Simulation summary

PBE+D3(BJ) gives B2 AuLu (space group Pm-3m) a density of states within about 0.2 eV of the Fermi level of 0.478 states/eV per atom and a mean Fermi velocity of 7.263 10⁵ m/s.

vdW-DF gives PbZn4Se5 (space group I4/mmm) (at 6 GPa) a density of states within about 0.2 eV of the Fermi level of 0.147 states/eV per atom.

PBE gives Nb6PtPd (space group P4/mmm) a density of states within about 0.2 eV of the Fermi level of 1.012 states/eV per atom.

PBEsol gives Al2Ge2La (space group P-3m1) a density of states within about 0.2 eV of the Fermi level of 0.365 states/eV per atom.

revPBE gives Hf2NiRuSi2 (space group R-3m) (remark: doubtful) a density of states within about 0.2 eV of the Fermi level of 0.269 states/eV per atom.

PBE predicts that BiGePd6 (space group R-3m) (+1.5% biaxial strain parallel to (0001)) has a density of states within about 0.2 eV of the Fermi level of 0.608 states/eV per atom, an energy relative to the unstrained cell of 4.532 meV/atom and a mean in-plane stress, positive in tension of 3.014 GPa.

rev-vdW-DF2 gives a sheet of WReS3Se (+3% uniaxial strain in its plane, at right angles to a shortest lattice vector, other dimensions held) (remark: doubtful: the cell may not be fully relaxed) a density of states within about 0.2 eV of the Fermi level of 0.848 states/eV per atom.

PBEsol predicts that Ge4Si2Ta3 (space group C222) (+1% [001] uniaxial strain) has a density of states within about 0.2 eV of the Fermi level of 0.393 states/eV per atom, an energy relative to the unstrained cell of 1.882 meV/atom and a uniaxial stress, positive in tension of 4.051 GPa.

PBEsol gives beta′-RuTa a density of states within about 0.2 eV of the Fermi level of 0.964 states/eV per atom and a mean Fermi velocity of 5.089 10⁵ m/s.

PBEsol gives As3Cd4Cu (space group P-6m2) (pressure: 3 GPa) a density of states within about 0.2 eV of the Fermi level of 0.322 states/eV per atom.

LDA gives a 2D sheet of HfNPPb (both in-plane lattice constants changed by +1.5%) a density of states within about 0.2 eV of the Fermi level of 0.278 states/eV per atom.

r2SCAN predicts that AuBBrN (space group P3m1) (remark: doubtful) has a density of states within about 0.2 eV of the Fermi level of 0.139 states/eV per atom.

WC predicts that BaCaSi4 (space group P2/m) (fixed BaSrSi4 cell) has a density of states within about 0.2 eV of the Fermi level of 0.215 states/eV per atom.

GFN1-xTB (tight binding) predicts that CSi3 (space group P3m1) (+1% biaxial strain in the (0001) plane, other dimensions held) has a density of states within about 0.2 eV of the Fermi level of 0.118 states/eV per atom, an energy relative to the unstrained cell of 2.379 meV/atom and a mean in-plane stress, positive in tension of 2.419 GPa.

PBE predicts that Cs2PdF4 (space group I4/mmm) has a density of states within about 0.2 eV of the Fermi level of 0.244 states/eV per atom.

PBEsol predicts that Ge2NiPt3Si2 (space group Pm) has a density of states within about 0.2 eV of the Fermi level of 0.299 states/eV per atom.

PBE gives K2ZrWSe6 (space group P4/mmm) a density of states within about 0.2 eV of the Fermi level of 0.464 states/eV per atom.

PBEsol gives B20 MnSi a density of states within about 0.2 eV of the Fermi level of 0.678 states/eV per atom, a spin polarisation near the Fermi level of -38.28 % and a largest spin moment on one atom of 0.963 μB. Experiment gives it an ordered moment of 0.4 μB (cubic B20, for Mn, helimagnetic ordered state).

r2SCAN gives C15 Mo2Zr (-0.8% biaxial strain parallel to (001)) a density of states within about 0.2 eV of the Fermi level of 0.512 states/eV per atom, an energy relative to the unstrained cell of 1.824 meV/atom and a mean in-plane stress, positive in tension of -2.007 GPa.

PBE predicts that CGe3PbSi3 (space group R3m) (pressure: 1.5 GPa) has a density of states within about 0.2 eV of the Fermi level of 0.275 states/eV per atom.

PBEsol gives Ru (-0.5% biaxial strain parallel to (0001)) a density of states within about 0.2 eV of the Fermi level of 0.763 states/eV per atom, a mean Fermi velocity of 7.057 10⁵ m/s, an energy relative to the unstrained cell of 1.728 meV/atom and a mean in-plane stress, positive in tension of -3.687 GPa.

TPSS predicts that H5Mn4 (space group P-42m) has a density of states within about 0.2 eV of the Fermi level of 0.356 states/eV per atom, a spin polarisation near the Fermi level of -33.80 % and a largest spin moment on one atom of 3.129 μB.

PBEsol predicts that rutile O2Rh has a density of states within about 0.2 eV of the Fermi level of 0.593 states/eV per atom.

revPBE gives Fe5Ni2Pt3 (space group P4/mmm) (-3% biaxial strain parallel to (100)) a density of states within about 0.2 eV of the Fermi level of 0.750 states/eV per atom, a spin polarisation near the Fermi level of -54.38 % and a largest spin moment on one atom of 2.845 μB.